r²SCAN run on NdCo2Ge2 (I4/mmm), (105) surface finished: γ_surf = 1.35 J/m²
r²SCAN run on (111) Au16PdY15 surface (Fm-3m, no. 225) finished: γ_surf = 1.02 J/m²
r²SCAN run on (1-11) Cu16Se32Si8Sr7V surface (P1, no. 1) (remark: may be polar) finished: γ_surf = 0.31 J/m²
r2SCAN+rVV10 run on (101) BaRhZn3 surface (Imma, no. 74) finished: γ_surf = 0.97 J/m²
r²SCAN run on (101) Al2PdTc surface (P4/mmm, no. 123) finished: γ_surf = 2.28 J/m²
r2SCAN+rVV10 run on (10-13) hcp hafnium surface finished: γ_surf = 2.32 J/m²
r2SCAN+rVV10 run on SnTe (Pnma), (100) surface finished: γ_surf = 0.25 J/m²
r²SCAN run on (10-11) MgO2Sr surface (P3121, no. 152) finished: γ_surf = 1.24 J/m²
r²SCAN run on (021) Au2Na3Pb surface (Fmm2, no. 42) finished: γ_surf = 0.42 J/m²
r²SCAN run on (102) Ba5Sn3 surface (I4/mcm, no. 140) finished: γ_surf = 0.50 J/m²
r²SCAN run on (0001) Al3C6Zr4 surface (P63/mmc, no. 194) finished: γ_surf = 1.82 J/m²
r2SCAN+rVV10 run on Hg8Zn3TiTe12 (P1), (110) surface finished: γ_surf = 0.34 J/m²
r²SCAN run on TbMnO3 (P63cm), (11-20) surface finished: γ_surf = 0.87 J/m²
r²SCAN run on (2-10) Li5Nb6O18 surface (P1, no. 1) finished: γ_surf = 0.85 J/m²
r²SCAN run on (100) CsCl-type YZn surface finished: γ_surf = 1.40 J/m²
r2SCAN+rVV10 run on (001) AgCsSn3 surface (I4mm, no. 107) finished: γ_surf = 0.49 J/m²
r²SCAN run on Cd2Si2Sb3P (C2), (101) surface finished: γ_surf = 0.54 J/m²
r2SCAN+rVV10 run on (210) Al31Bi16NbSb16 surface (C2, no. 5) finished: γ_surf = 0.66 J/m²
GGA-PBEsol run on (010) B2IrMo2 surface (Pnnm, no. 58) finished: γ_surf = 3.12 J/m²
r²SCAN run on (102) Ag16B8BiIn7S32 surface (I-4, no. 82) finished: γ_surf = 0.36 J/m²
GGA-PBEsol run on (110) Al16Ru7Sc6 surface (Fm-3m, no. 225) finished: γ_surf = 1.85 J/m²
r²SCAN run on LaFe2Ge2 (I4/mmm), (001) surface finished: γ_surf = 1.33 J/m²
r2SCAN+rVV10 run on (1-11) Pb2Se5 surface (P1, no. 1) (remark: may be polar) finished: γ_surf = 0.42 J/m²
r²SCAN run on (110) Ga2Li2Se3Te surface (C2, no. 5) finished: γ_surf = 0.42 J/m²
r²SCAN run on Y5Sb3 (P63/mcm), (11-22) surface finished: γ_surf = 0.94 J/m²
r²SCAN run on (111) B16BiCa7O48Zr8 surface (P-1, no. 2) (remark: may be polar) finished: γ_surf = 0.72 J/m²
r²SCAN run on (110) CuS32Y16Zn7 surface (P-43m, no. 215) finished: γ_surf = 0.71 J/m²
r2SCAN+rVV10 run on (010) NbTe5 surface (Cmcm, no. 63) finished: γ_surf = 0.15 J/m²
r2SCAN+rVV10 run on (021) Bi3GeS6 surface (Cmc21, no. 36) finished: γ_surf = 0.30 J/m²
r²SCAN run on Ni9Ge4B2 (I-42m), (110) surface, no spin finished: γ_surf = 1.38 J/m²
r2SCAN+D4 run on (01-18) Sb2Se2Te surface (R3m, no. 160) finished: γ_surf = 0.29 J/m²
r2SCAN+rVV10 run on SnH4 (C2/c), (20-1) surface finished: γ_surf = 0.09 J/m²